PET-OMat-S (machine-learned potential) gives CoPSe (cobalt phosphoselenide) (space group P2₁3) a volume of 14.6 Å³/atom.
DFT-PBEsol predicts that BaO₃ (space group Aea2) (under an applied pressure of 10 GPa) has a volume of 14.2 Å³/atom.
N12 predicts that TaNb₃B₂C₂ (space group Cm) has a density of states within about 0.4 eV of the Fermi level of 0.376 states/eV per atom.
PBEsol+DMFT predicts that LaNiSi (space group I41md) has a largest lasting moment of a d shell in the paramagnet of 0.068 μB, a largest instantaneous moment of a d shell of 1.009 μB and a mass enhancement of the quasiparticles of 1.150.
TM predicts that Cu₂SnCl₆ (space group R3̄) (remark: doubtful: it includes the strain energy of another functional's geometry) has an energy of formation of -0.78 eV/atom.
MACE-MPA-0 (machine-learned potential) gives MgSr₂Zn (space group Fm3̄m) an energy of formation of -0.08 eV/atom.
SevenNet-l3i5 (machine-learned potential) gives YTeF (space group P4/nmm) (remark: doubtful: it relaxed to a cell whose proportions differ from the given one's by over 8%) a volume of 23.9 Å³/atom.
HISS predicts that Ir₄P₄Te₃S (space group R3) ((0001) biaxial strain, ε = +1.5%) has a volume of 17.7 Å³/atom.